Computed values

We ran HSE06 + transition-state theory with a kT/h prefactor on a Ga dangling bond with two Sb and one O back-bond near the Al2O3/Ga-terminated GaSb(001) interface (0.2 Å into the GaSb from interface 1, the upper cation-terminated (001) face of GaSb against Al2O3, total charge +1, reaction: Ga-H + H on an anion → bare Ga + H2) (remark: one path at one site in one model; the reactants have a lower arrangement; not checked against measurements) and found that its base-10 logarithm of the zero-point-corrected forward rate in s⁻¹ at 125 °C is 9.7 and its base-10 logarithm of the zero-point-corrected forward rate in s⁻¹ at 400 °C is 11.3.
We ran r²SCAN-D4/SMD//B3LYP-D4 with no outer waters on the aqueous conversion of [Pt(C2H7NO)2]²⁺ (square planar, singlet, ligand bound by 2 alcohol OH and 2 amine N, protonated at coordinated alcohol O ×2) to [Pt(C2H7NO)2(H2O)]²⁺ (square planar, singlet, ligand bound by 1 alcohol OH and 2 amine N, protonated at alcohol O and coordinated alcohol O) (balanced by liquid water; ligand, in any protonation state: ethanolamine) (remark: not checked against measurements) and found that its standard Gibbs free energy change at 25 °C is 3.8 kJ/mol.
We ran PBEsol on r²SCAN+rVV10 geometries on perovskite SrTiO3:Pb (1 Pb_Sr per 8 f.u.) (stress-free, space group R3, pseudocubic axes a ≤ b ≤ c) (remark: not checked against measurements) and found that its mean Z*_aa(Sr) is 2.58 e, its mean Born effective charge Z*_bb of Sr is 2.58 e, its average Born effective charge of Sr along the c axis is 2.58 e, its mean Z*_aa(Pb) is 3.55 e, its mean Born effective charge Z*_bb of Pb is 3.55 e and its average Born effective charge of Pb along the c axis is 3.55 e.
When the reaction CpH* → (Cp)* + H* on Al-terminated D023-ZrAl3(110) is calculated with rev-vdW-DF2 (remark: this method missed its lab check), the transition-state energy relative to the adsorbed reactant is 0.87 eV and the transition-state energy relative to the gas-phase reactant is -0.32 eV.
We ran harmonic transition-state theory on rev-vdW-DF2 on the reaction Al(CH3CH(CH2)CH3)(acac)* → Al(CH3CH(CH2)CH3)* + acac* on Al-terminated Ni2Al3(10-11) (acac: acetylacetonate) (remark: this method missed its lab check on barriers) and found that its log10 of the forward rate constant in s⁻¹ at 200 °C is -0.9, its log10 of the forward rate constant in s⁻¹ at 300 °C is 1.7, its log10 of the forward rate constant in s⁻¹ at 400 °C is 3.6 and its log₁₀(k_−1/s⁻¹), reverse step, per site with θ = 1 for each reacting adsorbate, T = 300 °C is 3.0.
When CH3CH2I* on Ru(0001) with C5H5 preadsorbed at 1.9 nm⁻² (slab cell with a surface area of 1.59 nm²) is calculated with rev-vdW-DF2 (remark: this method missed its lab check on clean surfaces; the clean surface's cell may differ in width), the weakening of adsorption relative to the clean surface (positive if weaker) is 0.17 eV.
We ran BEEF-vdW on rescaled rev-vdW-DF2 geometries on Si-terminated IrSi(011) with one Si atom in the surface plane replaced by Pd (indices refer to a cell with b < a < c) (remark: the same calculation in rev-vdW-DF2 missed its lab check on pure metals; reference state: a whole plane shifted sideways, so it may depend on the slab's size) and found that its segregation energy E_seg with respect to the same type of site at a depth of 4.5 Å (negative if this site is favoured) is -1.47 eV.
We ran PBEsol ΔSCF on r²SCAN geometries on Ti on Si's site next to interstitial C in 4H-SiC [P63mc] (4H polytype, charge -2, on the Si site with 4 C at 1.88 to 1.89 Å and the C site with 4 Si at 1.88 to 1.90 Å, atom: Si with 5 C at 1.85 to 1.95 Å, 1.9 Å from the defect) (remark: such values missed their lab check; the frozen core may make Si's shifts 10 to 20% too large) and found that its Si 2p core-level shift relative to the same site in the perfect crystal is -1.19 eV and its Si 2p core-level binding energy shift relative to the average over Si sites in the perfect crystal is -1.17 eV.
We ran RPBE//rev-vdW-DF2 on SiH2I2(ads) → SiHI2(ads) + H(ads) on iPr-dad-precovered (0.6 nm⁻²) Co/Si-terminated CoSi(100) (1.56 nm² cell, iPr-dad: 1,4-diisopropyl-1,4-diazabutadiene) (remark: the clean surface's value is doubtful; the clean surface's cell may differ in width) and found that its coverage-induced shift of the transition-state energy from its clean-surface value, both relative to the gas phase is -0.25 eV.
We ran HSE06 on a near-interface In vacancy at Al2O3 on In-terminated InP(001) (1.2 Å from interface 1 toward the InP bulk, top cation-terminated (001) InP/Al2O3 boundary, bonds to 2 O + 2 P) (remark: one site in one model; the defect moves or rebonds away from this site; includes a wider rearrangement of the stack; not converged with the cell's size; this method missed its lab check) and found that its effective correlation energy U for defect charge q = 0 is -0.15 eV.
We ran G0W0@ωB97X-D3(BJ)//ωB97X-D3(BJ) on gaseous AlHMeCl (name: chlorohydrido(methyl)aluminium) (remark: not checked against measurements) and found that its vertical ionization energy from occupied level 2 (counted from the HOMO, degenerate levels as one) is 12.2 eV, its vertical ionization energy from occupied level 3 (counted from the HOMO, degenerate levels as one) is 12.5 eV, its vertical ionization energy from occupied level 4 (counted from the HOMO, degenerate levels as one) is 14.4 eV, its vertical ionization energy from occupied level 5 (counted from the HOMO, degenerate levels as one) is 14.9 eV, its vertical ionization energy from occupied level 6 (counted from the HOMO, degenerate levels as one) is 22.5 eV and its vertical ionization energy from occupied level 7 (counted from the HOMO, degenerate levels as one) is 24.8 eV.
When the reaction W(CO)* + CO(g) → W(CO)2* at the added W atom (originally bonded to 4 W) on W(110) slab with an adatom (1.77 nm² slab cell) is calculated with rev-vdW-DF2//r²SCAN+rVV10 (remark: not checked against measurements; a state may be metastable), the reaction energy of ligand uptake is -2.48 eV.
When Ni(CH2CHCH2)(ads) → Ni(ads) + CH2CHCH2(ads) on Ni(111) is calculated with RPBE//rev-vdW-DF2, the transition-state energy relative to the adsorbed reactant is 0.90 eV.
We ran rev-vdW-DF2 on the reaction Co(CH3C(O)CC(CH3)O)(acac)2* → Co(acac)2* + CH3C(O)CC(CH3)O* on Co/Si-terminated CoSi2(110) (acac: acetylacetonate) (remark: this method puts whole depositions too far uphill; the surface itself rearranges) and found that its reaction energy for separately adsorbed reactants and products is -0.90 eV.
When adsorbed SF6 on bare Al(111) (molecular adsorption, coverage 0.91 nm⁻²) is calculated with r²SCAN+rVV10 (remark: this method missed its lab check; at best metastable, as a reacted form is lower in r2SCAN+rVV10), the binding energy to the surface (negative if bound) is -0.20 eV.
When a Ga atom (neighbours O at 1.92, 1.93, 2.01 and 2.09 Å; H at 1.55 Å; nearest metal Ga at 2.87 Å; 1.55 Å from the defect) at interstitial H (charge -1; as H on metal; nearest metals Ga at 1.6 Å, Ga at 2.3 Å, Ga at 2.6 Å, Ga at 3.0 Å and Ga at 3.2 Å) in a-GaZnO (Ga:Zn = 5:1) is calculated with r²SCAN ΔSCF (remark: not checked against measurements; a learned potential made the glass; usually not the lowest form at this charge; without the cell's charged background, about 0.2 eV higher per unit of positive charge), the Ga 2p chemical shift in binding energy, referenced to the average of all Ga sites in the defect-free film is -0.42 eV.